monoclinic GaAl2As3 (space group Cc) by DFT (r2SCAN) => bulk modulus 75 GPa
monoclinic BaMgFe4O7 (space group Cc) by r2SCAN+U => bulk modulus 106 GPa
tetragonal PdCrTiO6 (space group P42nm) by r2SCAN+U => bulk modulus 234 GPa
rhombohedral Cd3In2Se6 (space group R3) by r2SCAN+rVV10 => bulk modulus 34 GPa
tetragonal Sc5Te4 (space group I4/m), NM calculation by DFT (r2SCAN) => bulk modulus 46 GPa
orthorhombic Cr5Si (space group Cmmm) by DFT (r2SCAN) => bulk modulus 90 GPa
monoclinic LaMg2Cu2 (space group C2/m) by DFT (r2SCAN) => bulk modulus 56 GPa
YFe4Si2 (space group Pnnm) by DFT (r2SCAN) => bulk modulus 135 GPa
SrCrF4 (space group I4/mcm) by r2SCAN+U => bulk modulus 72 GPa
hexagonal PrMgGa (space group P-62m) by DFT (r2SCAN) => bulk modulus 58 GPa
orthorhombic NdFeRu (space group Imma) by DFT (r2SCAN) => bulk modulus 121 GPa
wurtzite mercury(II) sulfide (space group P63mc) by r2SCAN+rVV10 => bulk modulus 62 GPa; vs measured: HgS (α (cinnabar), P3121): bulk modulus = 19.4 GPa (298 K)